Computed values

InRhHo4 (#216) | r²SCAN | interband contribution to ε2 at 0.5 eV 84 | interband contribution to ε2 at 0.75 eV 47 | interband contribution to ε2 at 1 eV 39 | interband contribution to ε2 at 1.25 eV 33 | interband contribution to ε2 at 1.5 eV 24 | interband contribution to ε2 at 2 eV 14
Sr3Pd2Zn4 (C2/m) | r²SCAN | interband contribution to ε2 at 0.5 eV 73 | interband contribution to ε2 at 0.75 eV 28 | interband contribution to ε2 at 1 eV 18 | interband contribution to ε2 at 1.25 eV 16 | interband contribution to ε2 at 1.5 eV 14 | interband contribution to ε2 at 2 eV 9.0
Sc6PtAs2 (P-62m) | r²SCAN | interband contribution to ε2 at 3 eV 9.0 | interband contribution to ε2 at 5 eV 9.0
Ca3Pd4Sn2P2 (P-3m1) | r²SCAN | interband contribution to ε2 at 3 eV 11 | interband contribution to ε2 at 5 eV 6.1
RhCo2Ta2 (#127) | r²SCAN | interband contribution to ε2 at 0.5 eV 71 | interband contribution to ε2 at 0.75 eV 46 | interband contribution to ε2 at 1 eV 32 | interband contribution to ε2 at 1.25 eV 30 | interband contribution to ε2 at 1.5 eV 31 | interband contribution to ε2 at 2 eV 23
Pd4Mg2La3 (#12) | r²SCAN | interband contribution to ε2 at 0.5 eV 79 | interband contribution to ε2 at 0.75 eV 53 | interband contribution to ε2 at 1 eV 36 | interband contribution to ε2 at 1.25 eV 29 | interband contribution to ε2 at 1.5 eV 20 | interband contribution to ε2 at 2 eV 12
Bi5Sn2Sr4 (#10) | r2SCAN+rVV10 | interband contribution to ε2 at 0.5 eV 54 | interband contribution to ε2 at 0.75 eV 35 | interband contribution to ε2 at 1 eV 26 | interband contribution to ε2 at 1.25 eV 24 | interband contribution to ε2 at 1.5 eV 19 | interband contribution to ε2 at 2 eV 12
TaHf4C5 (#166) | r²SCAN | interband contribution to ε2 at 3 eV 10 | interband contribution to ε2 at 5 eV 9.8
rock-salt BiDy | r2SCAN+rVV10 | interband contribution to ε2 at 0.5 eV 7.6 | interband contribution to ε2 at 0.75 eV 2.2 | interband contribution to ε2 at 1 eV 12 | interband contribution to ε2 at 1.25 eV 16 | interband contribution to ε2 at 1.5 eV 14 | interband contribution to ε2 at 2 eV 13
Ga3ZnAg4 (#71) | r²SCAN | interband contribution to ε2 at 3 eV 7.4 | interband contribution to ε2 at 5 eV 3.0
Zn3AuIr2Zr3 (#189) | r²SCAN | interband contribution to ε2 at 3 eV 14 | interband contribution to ε2 at 5 eV 11
SnInNb3 (#11) | r²SCAN | interband contribution to ε2 at 0.5 eV 35 | interband contribution to ε2 at 0.75 eV 36 | interband contribution to ε2 at 1 eV 37 | interband contribution to ε2 at 1.25 eV 33 | interband contribution to ε2 at 1.5 eV 29 | interband contribution to ε2 at 2 eV 22
NbTa6 (#148) | r²SCAN | interband contribution to ε2 at 3 eV 16 | interband contribution to ε2 at 5 eV 16
Ni2TiGe (Fm-3m) | r²SCAN | interband contribution to ε2 at 0.5 eV 21 | interband contribution to ε2 at 0.75 eV 21 | interband contribution to ε2 at 1 eV 28 | interband contribution to ε2 at 1.25 eV 19 | interband contribution to ε2 at 1.5 eV 12 | interband contribution to ε2 at 2 eV 17
InTe2 (#12) | r2SCAN+rVV10 | interband contribution to ε2 at 0.5 eV 2.0 | interband contribution to ε2 at 0.75 eV 7.7 | interband contribution to ε2 at 1 eV 8.2 | interband contribution to ε2 at 1.25 eV 14 | interband contribution to ε2 at 1.5 eV 11 | interband contribution to ε2 at 2 eV 12
Fe3MnTi2 (#166) | r²SCAN | interband contribution to ε2 at 0.5 eV 48 | interband contribution to ε2 at 0.75 eV 58 | interband contribution to ε2 at 1 eV 39 | interband contribution to ε2 at 1.25 eV 34 | interband contribution to ε2 at 1.5 eV 38 | interband contribution to ε2 at 2 eV 32
W3Mo (Cmmm) | r²SCAN | interband contribution to ε2 at 0.5 eV 17 | interband contribution to ε2 at 0.75 eV 26 | interband contribution to ε2 at 1 eV 20 | interband contribution to ε2 at 1.25 eV 17 | interband contribution to ε2 at 1.5 eV 19 | interband contribution to ε2 at 2 eV 27
Sn2RuZr6 (#189) | r²SCAN | interband contribution to ε2 at 3 eV 14 | interband contribution to ε2 at 5 eV 9.7
Sc8CP3S3 (#166) | r²SCAN | interband contribution to ε2 at 0.5 eV 29 | interband contribution to ε2 at 0.75 eV 11 | interband contribution to ε2 at 1 eV 7.6 | interband contribution to ε2 at 1.25 eV 7.1 | interband contribution to ε2 at 1.5 eV 5.7 | interband contribution to ε2 at 2 eV 3.6
Zn5Ba3 (#194) | r²SCAN | interband contribution to ε2 at 0.5 eV 59 | interband contribution to ε2 at 0.75 eV 35 | interband contribution to ε2 at 1 eV 25 | interband contribution to ε2 at 1.25 eV 31 | interband contribution to ε2 at 1.5 eV 27 | interband contribution to ε2 at 2 eV 9.9
GaCuNi2 (#123) | r²SCAN | interband contribution to ε2 at 0.5 eV 55 | interband contribution to ε2 at 0.75 eV 90 | interband contribution to ε2 at 1 eV 55 | interband contribution to ε2 at 1.25 eV 38 | interband contribution to ε2 at 1.5 eV 27 | interband contribution to ε2 at 2 eV 17
Pb2NaCs3F9 (#164) | r²SCAN | interband contribution to ε2 at 0.5 eV 0.00 | interband contribution to ε2 at 0.75 eV 0.24 | interband contribution to ε2 at 1 eV 1.8 | interband contribution to ε2 at 1.25 eV 1.9 | interband contribution to ε2 at 1.5 eV 1.7 | interband contribution to ε2 at 2 eV 0.35
Hg4Pt (#229) | r²SCAN | interband contribution to ε2 at 0.5 eV 5.0 | interband contribution to ε2 at 0.75 eV 16 | interband contribution to ε2 at 1 eV 28 | interband contribution to ε2 at 1.25 eV 35 | interband contribution to ε2 at 1.5 eV 37 | interband contribution to ε2 at 2 eV 23
PdNiSrGe2 (#119) | r²SCAN | interband contribution to ε2 at 0.5 eV 48 | interband contribution to ε2 at 0.75 eV 22 | interband contribution to ε2 at 1 eV 12 | interband contribution to ε2 at 1.25 eV 10 | interband contribution to ε2 at 1.5 eV 9.5 | interband contribution to ε2 at 2 eV 7.8
IrMg2Ca6 (#225) | r²SCAN | interband contribution to ε2 at 3 eV 3.6 | interband contribution to ε2 at 5 eV 2.9
Al3RuY3Si2 (#189) | r²SCAN | interband contribution to ε2 at 3 eV 19 | interband contribution to ε2 at 5 eV 9.4
Al7Hf (#225) | r²SCAN | interband contribution to ε2 at 0.5 eV 206 | interband contribution to ε2 at 0.75 eV 98 | interband contribution to ε2 at 1 eV 82 | interband contribution to ε2 at 1.25 eV 52 | interband contribution to ε2 at 1.5 eV 37 | interband contribution to ε2 at 2 eV 18
TaCu5Au4 (P4/mmm) | r²SCAN | interband contribution to ε2 at 0.5 eV 98 | interband contribution to ε2 at 0.75 eV 66 | interband contribution to ε2 at 1 eV 40 | interband contribution to ε2 at 1.25 eV 33 | interband contribution to ε2 at 1.5 eV 22 | interband contribution to ε2 at 2 eV 17
RhBa (#63) | r²SCAN | interband contribution to ε2 at 0.5 eV 19 | interband contribution to ε2 at 0.75 eV 9.9 | interband contribution to ε2 at 1 eV 7.9 | interband contribution to ε2 at 1.25 eV 11 | interband contribution to ε2 at 1.5 eV 15 | interband contribution to ε2 at 2 eV 19
Ga4As3N (#215) | r²SCAN | interband contribution to ε2 at 0.5 eV 4.2 | interband contribution to ε2 at 0.75 eV 3.1 | interband contribution to ε2 at 1 eV 2.6 | interband contribution to ε2 at 1.25 eV 2.6 | interband contribution to ε2 at 1.5 eV 2.9 | interband contribution to ε2 at 2 eV 2.8
La3Al2 (P4/mbm) | r²SCAN | interband contribution to ε2 at 0.5 eV 72 | interband contribution to ε2 at 0.75 eV 65 | interband contribution to ε2 at 1 eV 47 | interband contribution to ε2 at 1.25 eV 31 | interband contribution to ε2 at 1.5 eV 19 | interband contribution to ε2 at 2 eV 15
Au4Sb (I4/m) | r²SCAN | interband contribution to ε2 at 3 eV 10 | interband contribution to ε2 at 5 eV 5.8